{"formula": "LaNi3Cu2", "sg": "P6/mmm", "case": "(11-21) surface", "xc": "the study of adsorption in HSE06 (starting from r²SCAN's structures)", "HSE06 ΔE_ads(N) [eV]": -0.45, "HSE06 ΔE_ads(O) [eV]": -0.97, "HSE06 adsorption energy of N relative to that of O [eV]": 0.517}
{"formula": "(100)-oriented TiNi₂Cu surface", "sg": "Pmmn", "case": "slab: large", "xc": "the study of adsorption in HSE06 (starting from r²SCAN's structures)", "HSE06 ΔE_ads(N) [eV]": -0.98, "HSE06 ΔE_ads(O) [eV]": -1.05, "HSE06 adsorption energy of N relative to that of O [eV]": 0.075}
{"formula": "rock-salt TiN", "sg": "Fm-3m", "case": "(100) surface, slab: large", "xc": "the study of adsorption in HSE06 (starting from r²SCAN's structures)", "HSE06 ΔE_ads(N) [eV]": 1.21}